First-principles data

Cs3AgPb4 (Pmmn, no. 59) by HSE06 => theoretical direct gap Eg^dir 1.24 eV
LiFe2AsO6 (Pmn21, no. 31), transition: Néel by r2SCAN+U fit to orders => θCW (fit to energies of magnetic configurations) -487 K, spin-wave bandwidth (total-energy mapping method) 50 meV, magnon velocity vm by energy-mapping analysis 19.4 km/s
CsAuHg (Imm2, no. 44) by HSE06 => theoretical Eg 0.0 eV
ordered Hg0.5Cd0.5S (I-42d, no. 122) by HSE06 => theoretical Eg 1.2 eV
FeAlO2(OH)2 (Cc) by r2SCAN+U => density 4.01 g cm⁻³
NaMn3O6 (P21/m) by r2SCAN+U => V/N 12 A^3/atom
CoPt3O6 (Cmmm, no. 65) by r2SCAN => theoretical Eg 0.5 eV
CaB2O4(II) by r2SCAN => theoretical direct gap Eg^dir 6.74 eV
Zn3MnO4 (R3m, no. 160) by r2SCAN+U+rVV10 => largest atom-resolved magnetic moment 3.94 μ_B, saturation magnetization 0.00 T, energy gain of the FM state over the most stable alternative spin configuration -139 meV per magnetic atom
GeSi2O6 (I-42d, no. 122), start: r²SCAN by GW (G0W0 from r2SCAN) => theoretical Eg 9.1 eV
MnU2O2Se3 (I4/mmm, no. 139) by r2SCAN => net spin moment 1.1 Bohr magnetons per atom
Na2ScAgBi2 (P-4m2) by r2SCAN+rVV10 => V/N 29 A^3/atom
RhPSe (Pca21) by PBE => V/N 17 A^3/atom
GaTeCl (Pnnm) by r2SCAN+D4 => theoretical direct gap Eg^dir 2.72 eV
Rb2CuAgC4 (I4/mmm, no. 139) by r2SCAN => density 3.14 g cm⁻³, E_compound − E_competing phases 316 meV/atom, cohesive energy per atom 4.56 eV atom⁻¹
AgSbN2F6 (P-1, no. 2) by r2SCAN => V/N 16 A^3/atom
kalsilite (KAlSiO4) (P63, no. 173), start: r²SCAN by G0W0 from r2SCAN => lowest direct Eg^QP (G0W0 from r2SCAN) 8.06 eV, difference between the direct and fundamental band gaps (G0W0 from r2SCAN) 0.10 eV
Rb2OsTaO6 (Fm-3m, no. 225) by r2SCAN => formation energy -2.1 eV atom⁻¹
Ti2O2(BO3) (C2/c) by PBE => V/N 10 A^3/atom
LaAuAs2 (P4/nmm) by PBE => density 8.88 g cm⁻³, E_compound − E_competing phases 18 meV/atom, cohesive energy per atom 4.11 eV atom⁻¹, total DOS at the Fermi energy 0.26 per eV per atom
Cs2InAlH6 (C2/m), gap: HSE06, wavelength: 589, thickness: 500 by r2SCAN with independent particles and HSE06's gap, where absorption reaches 1 per μm => photon energy at α = 1 × 10⁴ cm⁻¹ 1.48 eV
Na2PdSe2 (Immm, no. 71) by r2SCAN+rVV10 => V/N 22 A^3/atom
MoMnP2 (P63/mmc, no. 194) by r2SCAN => theoretical Eg 0.0 eV
ordered Mg1.5Zn1.5Sb2 (P3m1, no. 156) by r2SCAN => net spin moment 0.0 Bohr magnetons per atom